Compound & Space group & Functional & Remark & Average electron effective mass [m0] \\
\hline
Pb₆SeTe₅ & C2/m, no. 12 & TASK & doubtful & 0.17 \\
Sr2IBr3 & P-4m2 & HSE06 & - & 0.31 \\
Y₄AlGa₃O₁₂ & P1̄, no. 2 & LDA & - & 0.50 \\
Cs₂MgGeTe₄ & I4̄2m, no. 121 & r²SCAN & - & 0.52 \\
TiSnPt2S7Te & Cm & PBEsol & doubtful: the gap is so narrow that the bands may be inverted & 0.36 \\
ScNbS₄ & P2/c, no. 13 & r²SCAN & - & 1.02 \\
ZnHgPb₂O₆ & R3, no. 146 & HSE06 & - & 0.11 \\
ScTlSSe & P-6m2 & r2SCAN+rVV10 & doubtful & 0.46 \\
Ca₄N₂BrI & R3̄m, no. 166 & r2SCAN+SOC & - & 0.57 \\
CsRbSe & F4̄3m, no. 216 & rSCAN & - & 0.33 \\
AgZnScSe3 & Cm & LDA & - & 0.25 \\
Cs₄AuI₂Cl & P2/m, no. 10 & PBEsol & doubtful & 0.56 \\
Sr2PdO4 & Cmmm & r²SCAN & - & 1.87 \\
Cd4HgZnSe6 & P3m1 & TASK & - & 0.13 \\
BeCdGe₂As₄ & I4̄, no. 82 & rMGGAC & - & 0.24 \\
LiGaSTe & I212121 & r2SCAN+D3(BJ)-ATM & doubtful & 0.43 \\
AgCuIn2SeS3 & P1 & r²SCAN & - & 0.08 \\
KIBr & C2/m, no. 12 & HSE06 & - & 0.79 \\
CsY₂TlS₄ & P6̄m2, no. 187 & r²SCAN & - & 0.78 \\
Hf₂PbSiO₈ & Cmm2, no. 35 & mBJ & - & 0.52 \\
Zn₅S₂SeTe₂ & R3m, no. 160 & PBEsol & - & 0.10 \\
KCaI₃ & R3̄, no. 148 & MS-PBEl & - & 0.36 \\
CaPb₂Br₆ & R3̄m, no. 166 & optB88-vdW & - & 0.43 \\
CsPdBr₃ & C2/m, no. 12 & MVS & doubtful & 3.89 \\
NaLaSn₂O₆ & R3, no. 146 & vdW-DF-C09 & - & 0.42 \\
KLaSe₂ & P6₃/mmc, no. 194 & WC & - & 0.70 \\
MgHgS2 & R3m & LMBJ & - & 0.23 \\
ScAlNb₂O₈ & P2, no. 3 & LDA & - & 2.58 \\
Hf₂ZrS₄Se₂ & P3m1, no. 156 & vdW-DF-cx & - & 0.50 \\
MgAl2Se4 & I-42m & EV93 & - & 0.24 \\
In4GaP2As3 & R3m & HSE06 & - & 0.05 \\
CaMg₂BiAs & P3m1, no. 156 & r²SCAN & doubtful & 0.13 \\